Calculations on YbSiN2 (space group P21/c) with r²SCAN yield a ρ of 7.60 g/cc, an energy above the convex hull of competing phases of 86 meV atom⁻¹ and an E_coh per atom of 5.45 eV per atom.
With r²SCAN+rVV10, we obtain for Si2Bi2Se (space group P2/m) a ρ of 6.36 g/cc, an E_coh per atom of 3.55 eV per atom and an electronic density of states at the Fermi level N(E_F) of 0.107 per eV per atom.
With r²SCAN, we obtain for GeMo2N4 (space group Aea2) a ρ of 6.71 g/cc, an E_coh per atom of 5.32 eV per atom and an electronic density of states at the Fermi level N(E_F) of 0.014 per eV per atom.
Calculations on Bi2CrSbS6 (space group R-3m) with r²SCAN+rVV10 yield a ρ of 5.84 g/cc, an energy above the convex hull of competing phases of 239 meV atom⁻¹, an E_coh per atom of 3.35 eV per atom and an electronic density of states at the Fermi level N(E_F) of 0.35 per eV per atom.
Calculations on NaFe3Pt2O9 (space group R-3c) with r²SCAN+U yield a ρ of 7.24 g/cc and an energy above the convex hull of competing phases of 42 meV atom⁻¹.
Calculations on P2N3Se (space group Cmc21) (nonmagnetic calculation) with r²SCAN+rVV10 yield a ρ of 3.50 g/cc, an E_coh per atom of 4.05 eV per atom and an electronic density of states at the Fermi level N(E_F) of 0.546 per eV per atom.
With r²SCAN, we obtain for Li7O2 (space group P-3m1) a ρ of 1.19 g/cc, an energy above the convex hull of competing phases of 14 meV atom⁻¹, an E_coh per atom of 3.17 eV per atom and an electronic density of states at the Fermi level N(E_F) of 0.16 per eV per atom.
With r²SCAN, we obtain for Ti6Fe24AlSi17 (space group Immm) a ρ of 6.87 g/cc, an energy above the convex hull of competing phases of -1 meV atom⁻¹, an E_coh per atom of 5.06 eV per atom and an electronic density of states at the Fermi level N(E_F) of 0.09 per eV per atom.
With r²SCAN+U, we obtain for LuMnO2(BO3) (space group P-1) a ρ of 6.34 g/cc.
Calculations on Ni2FeF7 (space group C2221) with r²SCAN+U yield a ρ of 4.48 g/cc and an energy above the convex hull of competing phases of 25 meV atom⁻¹.
Calculations on YNbO4 (space group P2/c) with SCAN yield a ρ of 5.59 g/cc. As measured, YNbO4 (β-fergusonite, C2/c) has a density of 5.57 g/cm³ (calculated from cell).
Calculations on NiGaSbS4 (space group Pm) with r²SCAN+rVV10 yield a ρ of 4.19 g/cc, an energy above the convex hull of competing phases of 17 meV atom⁻¹ and an E_coh per atom of 3.84 eV per atom.